First-principles data

At the rVV10 level, VSbO5 (space group P4/nmm) (remark: doubtful: it relaxed to a cell whose proportions differ from the given one's by over 8%) shows a bulk modulus B of 72 GPa.

At the PET-OMat-S (machine-learned potential) level, Sc3In3Sn2GeAl3 (space group P-1) shows a bulk modulus B of 68 GPa.

At the MACE-MPA-0 (machine-learned potential) level, CoRu3Ni4 (space group P4/mmm) shows a bulk modulus B of 246 GPa.

According to PET-OMAD-S+D3(BJ) (machine-learned potential), Ba3As2P (space group P-62m) has a bulk modulus B of 39 GPa.

According to PET-OMat-S (machine-learned potential), BaLaZn4 (space group P6/mmm) has a bulk modulus B of 34 GPa.

According to DFT (PBEsol), Mg6ZnO7 (space group R-3m) has a bulk modulus B of 164 GPa.

According to PET-OMAD-S (machine-learned potential), B33 HfNi (space group Cmcm) has a bulk modulus B of 146 GPa.

At the DFT (PBEsol) level, Fr2MoAgI6 (space group Fm-3m) shows a bulk modulus B of 26 GPa.

According to DFT (PBEsol), LiSrCuF6 (space group P312) has a bulk modulus B of 60 GPa.

According to EAM (force field), NiPt3Cu8 (space group P-3m1) has a bulk modulus B of 148 GPa.

According to DFT (PBEsol), In2Al3As3Bi2 (space group Imm2) has a bulk modulus B of 53 GPa.

At the MACE-MPA-0 (machine-learned potential) level, YNiRh (space group P-6m2) shows a bulk modulus B of 119 GPa.

According to MACE-MPA-0 (machine-learned potential), Ba2ZnCdSn2 (space group C2/m) has a bulk modulus B of 31 GPa.

At the CAM-B3LYP+SOC level, Na2SnTeO6 (space group R-3) shows a bulk modulus B of 165 GPa.

At the PET-OMAD-S (machine-learned potential) level, Cs4AuBr3 (space group Cmmm) shows a bulk modulus B of 12 GPa.

At the DFT (PBEsol) level, Zr4InSiN2 (space group P-6m2) shows a bulk modulus B of 158 GPa.

According to MACE-MPA-0 (machine-learned potential), Zr2VFe3 (space group R-3m) has a bulk modulus B of 166 GPa.

At the MACE-MPA-0 (machine-learned potential) level, Cr2MoMn (space group R-3m) shows a bulk modulus B of 222 GPa.

At the r2SCAN meta-GGA level, RbSnInBr6 (space group P312) shows a bulk modulus B of 12 GPa.

According to DFT (PBEsol), SnPtSe4 (space group Imma) has a bulk modulus B of 36 GPa.

At the HSE06 hybrid DFT level, SrCaAl4O8 (space group Pm) shows a bulk modulus B of 161 GPa.

According to DFT (PBEsol), Ca2CuGa (space group Fm-3m) has a bulk modulus B of 43 GPa.

According to DFT (PBEsol), ZrPdAuZn (space group F-43m) has a bulk modulus B of 156 GPa.

According to DFT (PBEsol), CaRuCu2 (space group R3m) has a bulk modulus B of 77 GPa.

According to DFT-LDA, Fr2KLuI6 (space group Fm-3m) has a bulk modulus B of 17 GPa.

According to PET-OMat-S (machine-learned potential), NaCuS (space group P6_3/mmc) has a bulk modulus B of 47 GPa.

According to GFN1-xTB (tight binding), In2PAs (space group C2/m) has a bulk modulus B of 40 GPa.

According to PET-OMAD-S (machine-learned potential), YScIn2N4 (space group Cm) has a bulk modulus B of 171 GPa.

At the DFT-LDA level, PbCd2SSe2 (space group P3m1) shows a bulk modulus B of 73 GPa.

At the DFT (PBEsol) level, NaSr2AcSe4 (space group P2/m) shows a bulk modulus B of 43 GPa.

According to rVV10, ZrWS4 (space group Cm) has a bulk modulus B of 49 GPa.

According to Stillinger-Weber (force field), Zn5Se2S2Te (space group Imm2) has a bulk modulus B of 81 GPa.